AcBiCd₂O₆ (R3) (-2.4% isotropic strain within the (0001) plane) was studied in MGGAC, where its harmonic average of the effective mass of holes over crystal directions equals 3.064 mₑ.